With r2SCAN+D3(BJ)-ATM, we obtain for a 2D slab of GaTeCl (space group Pnnm) (2-layer-thick film) an ionization potential (IP) of 6.8 eV.

With DFT (PBEsol), we obtain for a (111)-oriented vacancy-ordered double perovskite Cs₂SnCl₆ surface (space group Fm-3m) (11.9 Å thick) an ionization potential (IP) of 6.8 eV.

With HSE06@PBE, we obtain for a (110)-oriented β-SiC surface (10.8 Å thick hydrogen-passivated film) an ionization potential (IP) of 5.7 eV.

Calculations on the (010) surface of In3PAsSb (space group Imm2) (8.7 Å film) with DFT (PBEsol) yield an ionization potential (IP) of 4.7 eV.

With DFT (PBEsol), we obtain for a (001)-oriented SrCrO₄ surface (space group P2₁/c) (3.4 Å thick) (remark: doubtful) an ionization potential (IP) of 7.0 eV.

Calculations on a 2D slab of Bi₃SbTe₆ (space group Pm) (3-layer-thick film) with r2SCAN+rVV10 (remark: doubtful) yield an ionization potential (IP) of 5.2 eV.

With DFT (PBEsol), we obtain for a (11-20)-oriented CdZnNCl surface (space group R3m) (5.2 Å thick) an ionization potential (IP) of 5.0 eV.

Calculations on a (100)-oriented ordered Hf₀.₅Ti₀.₅O₂ surface (space group P-42₁m) (7.1 Å thick) with DFT (PBE) yield an ionization potential (IP) of 7.6 eV.

With DFT (PBEsol), we obtain for the (010) surface of SnSiO4 (space group Pc) (5.3 Å film) an ionization potential (IP) of 8.3 eV.

Calculations on a (10-11)-oriented SnGe₂ surface (space group P-3m1) (6.9 Å thick hydrogen-passivated film) with PBEsol+D3(BJ) yield an ionization potential (IP) of 4.5 eV.

Measurements on SiO2 (amorphous) find an ionisation energy of 9.4 eV. With SCAN, we obtain for the (110) surface of stishovite (SiO2) (space group P42/mnm) (14.8 Å film) an ionization potential (IP) of 8.3 eV.

Calculations on a (11-20)-oriented ordered In₀.₆Al₀.₄As₀.₂Sb₀.₈ surface (space group R3m) (6.7 Å thick) with r2SCAN meta-GGA yield an ionization potential (IP) of 5.0 eV.